DFT results

orthorhombic ordered Mg0.4Cd0.6O [#44], lattice fixed to that of Mg2Zn3O5 / r2SCAN+rVV10 / theoretical band-gap energy: 1.36 eV
tetragonal CeRu2Si2 [#139] / SCAN / theoretical band-gap energy: 0.00 eV; vs measured: band gap 0 eV (tetragonal, a metal, no gap)
tetragonal Ca2NbSnO6 [#123], lattice fixed to that of Sr2NbSnO6 / r2SCAN meta-GGA / theoretical band-gap energy: 0.00 eV
trigonal MnNi2 [#164] / WC / theoretical band-gap energy: 0.00 eV
orthorhombic Al4PAs2Sb [#38], lattice fixed to that of Ga4PAs2Sb / PBEsol+D3(BJ) / theoretical band-gap energy: 0.61 eV
GaBP2 [P3m1] / GW (G0W0@PBEsol) / theoretical band-gap energy: 0.98 eV
Co2Ni2PbGe [P3m1], at 10 GPa / r2SCAN meta-GGA / theoretical band-gap energy: 0.00 eV
hexagonal Zr3C [#182] / RPBE / theoretical band-gap energy: 0.00 eV